LiMgIn [Pmma]; PBEsol; density ρ: 3.95 g/cc; electronic density of states at the Fermi level N(E<sub>F</sub>): 0.31 per eV per atom
trigonal Pd<sub>2</sub>Ga<sub>3</sub> [P-3m1]; PBEsol, Reuss's bound at 300 K; Reuss-averaged bulk modulus at 300 K (PBEsol): 114.2 GPa
LaNiPdAl5 [Imm2]; PBEsol; density ρ: 5.19 g/cc; electronic density of states at the Fermi level N(E<sub>F</sub>): 0.33 per eV per atom
orthorhombic YCoSi<sub>2</sub> [Cmcm]; anisotropic Eliashberg theory in PBEsol; T<sub>c</sub> obtained by solving the anisotropic Eliashberg equations: 1.2 K